Computed values

1. theta-Al2O3 (C2/m, no. 12), In(i) diffusion, path: the lowest for long-range travel along one line, charge +1: r2SCAN (remark: a rival form or path lies close; not checked against measurements) migration barrier at a hydrostatic volumetric strain of -1.5% 0.890 eV, migration barrier at a hydrostatic volumetric strain of +1.5% 1.104 eV, migration barrier Em (ε_biaxial = -2%, (001) plane) 0.955 eV, migration barrier Em (ε_biaxial = +2%, (001) plane) 0.975 eV, migration barrier Em, uniaxially stressed along [100] to -1% strain 0.977 eV, migration barrier Em, uniaxially stressed along [100] to +1% strain 1.019 eV
2. MoP (P-6m2, no. 187), W solute, chemical potentials bounded by the elemental phases or spontaneous vacancy formation, competing compounds not considered: PBEsol on r²SCAN geometries (remark: not checked against measurements; this route is in doubt) Mo-rich equilibrium activation enthalpy of interstitial diffusion, with its most stable site as the zero of energy 8.12 eV, P-rich equilibrium activation enthalpy of interstitial diffusion, with its most stable site as the zero of energy 9.64 eV